Q: What does PBEsol give for TlGeVCl6 (P312)?
A: The unit-cell parameter a is 6.518 Å and the c is 6.780 Å.

Task: estimate the PBEsol result for La incorporated on the Dy sublattice in CdNi₄Dy (F4̄3m) (1 in 4) (remark: not the ground state).
Answer: unit-cell parameter a 6.947 Å, doped-site bond distance d_avg, averaged over the 16 nearest neighbours 2.951 Å and lattice volume change on a per-atom basis 1.798 %

Q: What does r2SCAN give for Cl incorporated on the Te sublattice (next to 1 Cd, 2 Hg and 1 Mg) in HgCd₂MgTe₄ (Pm) (1 in 16)?
A: The unit-cell parameter a is 8.021 Å, the length of lattice vector b is 4.671 Å, the c is 7.995 Å, the doped-site bond distance d_avg, averaged over the 4 nearest neighbours is 3.042 Å and the lattice volume change on a per-atom basis is 0.946 %.

Task: estimate the r2SCAN result for CuTaGe₂ (P4/nmm).
Answer: unit-cell parameter a 3.671 Å and c 8.939 Å